DFT results

Y₃Rh₂Si₃ [Cmcm, #63] by DFT-r2SCAN -> E_form -1.06 eV per atom
rhombohedral NaYS₂(10-14) with a D03 Fe₃Si(100) overlayer by r2SCAN+rVV10 with HSE06 band edges (remark: this method failed a lab check: a barrier's change between two metals on one substrate) -> electron injection barrier 0.713 eV, hole injection barrier 2.47 eV
hexagonal Zr(0001) grown on rhombohedral NaRhO₂(0001) by r2SCAN+rVV10 -> d_min (film–substrate) 3.59 Å, potential step due to the interface dipole 2.58 eV
amorphous Ta0.9La0.1O2.4 on 4H-SiC by r2SCAN with hybrid band edges (remark: a learned potential made the glass; this method failed a lab check: barrier for electrons) -> conduction band lineup (insulator measured from the semiconductor) 0.404 eV
rhombohedral KLuS₂(10-14) grown on hexagonal WSe₂(0001), fit 2 by r2SCAN+rVV10 -> interfacial work of separation 0.325 J m⁻², d_min (film–substrate) 3.46 Å, potential step due to the interface dipole -0.169 eV
Y(10-10) contact to WS₂ monolayer by r2SCAN+rVV10 with HSE06 band edges (remark: this method failed a lab check: a barrier's change between two contacts, against spectra) -> electron injection barrier 0.632 eV, hole injection barrier 1.43 eV
bilayer with CdCl₂ on top of WSi₂N₄ by r2SCAN+rVV10 -> interfacial binding energy (E_b) 14.3 meV/Å², interface spacing 3.27 Å, interface dipole barrier 0.00786 eV
Sc₃GeN₂ [P6₃/mmc, #194] by DFT-r2SCAN -> bulk modulus K 150 GPa
Co on Si(001) by r2SCAN with HSE06 band edges -> electron injection barrier 0.503 eV, hole injection barrier 0.616 eV; vs experiment: Co on Si: Schottky barrier for electrons = 0.81 eV (single crystal, (111) face, clean cleaved surface, C-V)
orthorhombic FeP₂(010) grown on anosovite-type Ta₃N₅(110) by r2SCAN+rVV10 -> interfacial work of separation 1.48 J m⁻², d_min (film–substrate) 1.66 Å, potential step due to the interface dipole 1.05 eV
La on Ga₂AsSb(001) by DFT-r2SCAN -> interfacial energy σ -4.08 J m⁻²
Zn₂GaO₂N [Cmc2₁, #36] by DFT-HSE06 -> computed E_g 2.67 eV